Computed values

Formula, Symmetry, Method, Magnetization M [μ_B/atom], observed
VNiK2Cl6, P2_1/c, r²SCAN, 0.1, -
CsFeC3N3, R3m, r²SCAN, 0.0, -
AuLiCl2, R-3m, r2SCAN+D4, 0.0, -
NaKS, Pnma, GGA-PBE, 0.0, -
Pt4BaSi, Cmcm, r²SCAN, 0.0, -
C2N2S2, C2, rev-vdW-DF2, 0.0, -
TlCsTe2, I4/mcm, r2SCAN+rVV10, 0.0, -
VFeF8, P2_1, r2SCAN+rVV10, 0.0, -
TaCaO3, Pnma, r²SCAN, 0.0, -
Mg2Ba, Fd-3m, r²SCAN, 0.0, -
W2Ba3O9, R-3c, r²SCAN, 0.0, -
LiHfPtIn, F-43m, rev-vdW-DF2, 0.0, -
Fe2O3, P3121, r2SCAN+U, 0.0, "Fe2O3 (γ, spinel with vacant octahedral sites, Fd-3m): saturation moment per atom 0.495 μB (per Fe8/3O4 formula unit)"
Ti2AlN, P63/mmc, r2SCAN+rVV10, 0.0, -
ZnCdBa4P4, Cm, r2SCAN+rVV10, 0.0, -
Ga8Ni7, R3, GGA-PBE, 0.0, -